Computed values

We ran r2SCAN+rVV10 on La<sub>4</sub>PS<sub>3</sub> (Pm-3m) and found that its real part of the dielectric function at 633 nm is 0.48 and its imaginary part of the dielectric function at 633 nm is 1.9.

We ran DFT (r2SCAN) on Sr2PtCuN (P4/mmm) and found that its real part of the dielectric function at 633 nm is 12 and its imaginary part of the dielectric function at 633 nm is 11.

When PdSbTe<sub>4</sub> (P2/m) is calculated with r2SCAN+rVV10, the real part of the dielectric function at 633 nm is -21 and the imaginary part of the dielectric function at 633 nm is 18.

We ran DFT (r2SCAN) on CaAu2In (Fm-3m) and found that its real part of the dielectric function at 633 nm is -21 and its imaginary part of the dielectric function at 633 nm is 6.9.

We ran DFT (r2SCAN) on Zr<sub>3</sub>PtO (Cmcm) and found that its real part of the dielectric function at 633 nm is 1.1 and its imaginary part of the dielectric function at 633 nm is 24.

When Y<sub>2</sub>MgCBi (P4/mmm) is calculated with DFT (r2SCAN), the real part of the dielectric function at 633 nm is 7.6 and the imaginary part of the dielectric function at 633 nm is 11.

We ran DFT (r2SCAN) on Ta2Nb3Mo2 (C2/m) and found that its real part of the dielectric function at 633 nm is -2.6 and its imaginary part of the dielectric function at 633 nm is 23.

We ran DFT (r2SCAN) on LaPdBN (P4/nmm) and found that its real part of the dielectric function at 633 nm is -0.99 and its imaginary part of the dielectric function at 633 nm is 4.9.

When GaRh<sub>5</sub>S<sub>8</sub> (F-43m) is calculated with DFT (r2SCAN), the real part of the dielectric function at 633 nm is 8.4 and the imaginary part of the dielectric function at 633 nm is 17.

When BaMg2RhGa (P4/mmm) is calculated with DFT (r2SCAN), the real part of the dielectric function at 633 nm is 10 and the imaginary part of the dielectric function at 633 nm is 11.

When BaSrCa2Zn (P4/mmm) is calculated with DFT (r2SCAN), the real part of the dielectric function at 633 nm is -4.8 and the imaginary part of the dielectric function at 633 nm is 6.3.

We ran DFT (r2SCAN) on Ta<sub>14</sub>NbSn (Cmmm) and found that its real part of the dielectric function at 633 nm is -4.8 and its imaginary part of the dielectric function at 633 nm is 15.

We ran DFT (r2SCAN) on Y5RhIn2 (Pbam) and found that its real part of the dielectric function at 633 nm is -3.7 and its imaginary part of the dielectric function at 633 nm is 17.

We ran DFT (r2SCAN) on ScPt<sub>3</sub>In<sub>2</sub> (Cmmm) and found that its real part of the dielectric function at 633 nm is -0.67 and its imaginary part of the dielectric function at 633 nm is 22.

We ran DFT (r2SCAN) on Y<sub>5</sub>ScAl<sub>4</sub> (P4/mmm) and found that its real part of the dielectric function at 633 nm is -1.9 and its imaginary part of the dielectric function at 633 nm is 26.

We ran DFT (r2SCAN) on Cu<sub>5</sub>Au<sub>4</sub> (P-1) and found that its real part of the dielectric function at 633 nm is -9.2 and its imaginary part of the dielectric function at 633 nm is 8.6.

When Zr4Ru5In (P4/mmm) is calculated with DFT (r2SCAN), the real part of the dielectric function at 633 nm is 9.3 and the imaginary part of the dielectric function at 633 nm is 20.

When Sr2CaGeO (P4/mmm) is calculated with DFT (r2SCAN), the real part of the dielectric function at 633 nm is 8.9 and the imaginary part of the dielectric function at 633 nm is 8.8.

We ran r2SCAN+rVV10 on BaCa<sub>2</sub>Ir (Cmcm) and found that its real part of the dielectric function at 633 nm is -0.97 and its imaginary part of the dielectric function at 633 nm is 15.

We ran DFT (r2SCAN) on Pt12InSn3 (P4/mmm) and found that its real part of the dielectric function at 633 nm is 9.0 and its imaginary part of the dielectric function at 633 nm is 45.

When BaCa2LaTe4 (P2/m) is calculated with r2SCAN+rVV10, the real part of the dielectric function at 633 nm is 5.0 and the imaginary part of the dielectric function at 633 nm is 0.59.

We ran DFT (r2SCAN) on BaPd<sub>2</sub>Ga<sub>3</sub> (Cmcm) and found that its real part of the dielectric function at 633 nm is -2.8 and its imaginary part of the dielectric function at 633 nm is 19.

We ran r2SCAN+rVV10 on Y<sub>6</sub>Te<sub>3</sub>Se<sub>2</sub>S (C2/m) and found that its real part of the dielectric function at 633 nm is -3.8 and its imaginary part of the dielectric function at 633 nm is 10.

When Y<sub>4</sub>Pd<sub>3</sub>Ag (Pmm2) is calculated with DFT (r2SCAN), the real part of the dielectric function at 633 nm is -3.7 and the imaginary part of the dielectric function at 633 nm is 14.